DFT results

| crystal | system | method | remark | theoretical band gap of the slab (before the kick) [eV] |
|---|---|---|---|---|
| hydrogen-terminated germanium (110) surface with one H on each topmost atom | recoil ejection of H from the surface, outermost H coordinated to 1 Ge of the surface, kicked straight out along the normal, lateral cell area 1.36 nm², 0 K | r2SCAN meta-GGA | on a coarse k-mesh that may miss the band edges | 2.16 |